At the rev-vdW-DF2 level, Rb$_{4}$Te (space group R-3m) shows a computed E$_{gap}$ of 0.0 eV.
At the r2SCAN meta-GGA level, Th$_{2}$Pd$_{2}$In (space group P4/mbm) shows a bandwidth of hyperbolic dispersion of 0.00 eV, a C* of 6, a CIE L* of 78, an a* (+ red, − green) of -1, a b* (yellowness/blueness) of 6 and a minimum plasma energy over polarizations of 3.20 eV.
At the r2SCAN meta-GGA level, Mg$_{2}$Mn$_{3}$Se$_{3}$S$_{2}$ (space group I4/mmm) shows a CBM effective mass of 1.53 m_0.
At the r2SCAN meta-GGA level, HgSO$_{4}$ (space group Pmn2$_{1}$) shows a ρ of 6.39 g/cc, a formation energy with respect to competing phases of -65 meV atom⁻¹ and a cohesive energy of 3.60 eV atom⁻¹. Experiment gives HgSO4 (Pmn21) a density of 6.47 g/cm³ (rhombic, 293 K).
According to r2SCAN meta-GGA, Co2NiP6 (space group P21/c) has a magnetization M of 0.0 Bohr magnetons per atom.
According to HSE06 hybrid DFT, Sr$_{2}$GeO$_{4}$ (space group I4/mmm) has a formation energy per atom of -2.5 eV atom⁻¹.
According to GGA-PBE, rock salt SnSb has a formation energy per atom of 0.0 eV atom⁻¹.
According to r2SCAN meta-GGA, HfVInC (space group P-6m2) has a V/N of 16 Å³/atom.